[PBEsol] Zr2Ti2NbN5 (space group C2/m, no. 12), (100) slab, film 13.4 angstroms in thickness: surface energy σ = 2.79 J/m2
[LDA] hcp Mn (space group P63/mmc), (0001) surface, 16.1 Å film (remark: doubtful): surface energy σ = 3.40 J/m2
[PBE] ordered In0.5Ga0.25Al0.25N (space group P3m1, no. 156), (11-20) slab, film 6.7 angstroms in thickness: surface energy σ = 1.25 J/m2
[SevenNet-l3i5 (machine-learned potential)] TaNiSi (space group F-43m, no. 216), (110) slab, film 7.9 angstroms in thickness: surface energy σ = 1.87 J/m2